{"compound": "the reaction CH3CH2OH* → CH3CH2O* + H* on Ru(0001) precovered with 2.9 CH2CHCH2 per nm²", "system": "1.02 nm² cell", "method": "harmonic transition-state theory on RPBE//rev-vdW-DF2", "remark": "any barrier to entering the layer is left out", "log10 of the reaction probability per collision from the gas (300 °C, if the layer doesn't block it)": -11.3}
{"compound": "dissociation of adsorbed RhF6 into adsorbed RhF5 and F on C2H5-precovered Rh(111) (5.0 C2H5 per nm²)", "system": "1.01 nm² of surface per periodic cell", "method": "harmonic transition-state theory on optB88-vdW//rev-vdW-DF2", "remark": "the same calculation in rev-vdW-DF2 missed its lab check on clean surfaces' barriers; any barrier to entering the layer is left out; may be too fast, as any rise to the separated fragments isn't counted", "log10 of the reaction probability per collision from the gas (300 °C, if the layer doesn't block it)": 0.0}
{"compound": "decomposition of surface-bound MoO2I2 to surface-bound MoOI2 and O on Mo(321) with 5.4 coadsorbed Al atoms per nm²", "system": "1.11 nm² of surface per periodic cell", "method": "harmonic transition-state theory on r2SCAN+rVV10//rev-vdW-DF2", "remark": "the same calculation in rev-vdW-DF2 missed its lab check on clean surfaces' barriers; may be too fast, as any rise to the separated fragments isn't counted", "log10 of the reaction probability per collision from the gas (300 °C)": 0.0}